* Ca4U2O9 [P3c1]: r2SCAN density 5.84 g/cm³, energy above competing phases 7 meV/atom, cohesive energy 6.46 eV/atom
* Ni₃La₇ [P6₃mc, #186]: r2SCAN density 6.71 g/cm³, energy above competing phases -7 meV/atom, cohesive energy 4.35 eV/atom, states at Fermi level 0.95 per eV per atom
* Pd₂BaGeP [P4/nmm, #129]: r2SCAN density 6.96 g/cm³, cohesive energy 4.25 eV/atom, states at Fermi level 0.648 per eV per atom
* KPt2Be [R-3m]: r²SCAN+rVV10 density 7.85 g/cm³, energy above competing phases 302 meV/atom, cohesive energy 4.41 eV/atom, states at Fermi level 0.61 per eV per atom
* CaGeI4 [C2/m]: r²SCAN+rVV10 density 4.53 g/cm³, energy above competing phases 7 meV/atom, cohesive energy 3.09 eV/atom
* MgCaS₂ [R3̄m, #166]: r²SCAN+rVV10 density 2.66 g/cm³, energy above competing phases 27 meV/atom, cohesive energy 4.61 eV/atom
* MoBeO₄ [C222₁, #20]: r2SCAN density 2.42 g/cm³, energy above competing phases 13 meV/atom, cohesive energy 5.82 eV/atom
* SrCuSF [P4/nmm]: r²SCAN+rVV10 density 5.09 g/cm³, energy above competing phases -26 meV/atom, cohesive energy 4.85 eV/atom
* SnCrTlS₄ [Pm, #6]: r²SCAN+rVV10 density 4.93 g/cm³, energy above competing phases -11 meV/atom, cohesive energy 3.86 eV/atom
* PdZnF₆ [R3̄, #148]: r²SCAN+rVV10 density 5.08 g/cm³, energy above competing phases -80 meV/atom, cohesive energy 3.36 eV/atom [experiment: density 4.9 g/cm³ (LiSbF6 type, X-ray)]
* MnCoKF₆ [I4̄m2, #119]: r²SCAN+U density 3.52 g/cm³
* Ti₃B₄ [Immm, #71]: r2SCAN density 4.58 g/cm³, energy above competing phases -5 meV/atom, cohesive energy 6.54 eV/atom, states at Fermi level 0.30 per eV per atom [experiment: density 4.558 g/cm³ (X-ray density)]
* Cs5CoCl4F4 [Pm]: r2SCAN density 3.68 g/cm³, energy above competing phases 45 meV/atom, cohesive energy 3.53 eV/atom
* VFeMn₂O₆ [R3, #146]: r²SCAN+U density 4.94 g/cm³, energy above competing phases 46 meV/atom
* Fe₂ErB₂ [I4/mmm, #139], NSP calculation: PBE density 8.37 g/cm³, states at Fermi level 1.18 per eV per atom
* Ru₂CaP₂ [I4/mmm, #139]: r2SCAN density 6.24 g/cm³, cohesive energy 5.32 eV/atom, states at Fermi level 0.249 per eV per atom
* BiLiNa₅As [P4/nmm, #129]: r²SCAN+rVV10 density 3.65 g/cm³, cohesive energy 2.13 eV/atom
* CdTl₂GeTe₄ [I4̄2m, #121]: r2SCAN density 6.96 g/cm³, energy above competing phases -6 meV/atom, cohesive energy 2.62 eV/atom
* ErGaO3 [Cmcm]: r2SCAN density 8.95 g/cm³, energy above competing phases 87 meV/atom
* rhombohedral AlF₃: r2SCAN density 3.25 g/cm³, energy above competing phases -3834 meV/atom, cohesive energy 5.43 eV/atom [experiment: density 3.07 g/cm³ (288 to 298 K), cohesive energy 510 kcal/mol, or 5.53 eV per atom (298 K)]
* V₂YLuO₈ [I4̄m2, #119]: r2SCAN density 5.25 g/cm³, energy above competing phases 2 meV/atom, cohesive energy 6.65 eV/atom
* Nb₂SiTe₄ [Pbam, #55]: PBE density 5.46 g/cm³, energy above competing phases -31 meV/atom, cohesive energy 4.53 eV/atom
* U₃AsP₃ [Cc, #9]: r2SCAN density 9.95 g/cm³, energy above competing phases -6 meV/atom, cohesive energy 5.39 eV/atom, states at Fermi level 0.37 per eV per atom
* CuNaKAs [Pmma, #51]: PBEsol density 3.48 g/cm³